Simulation summary

DFT-HSE06 run on β-polonium finished: bulk modulus = 52 GPa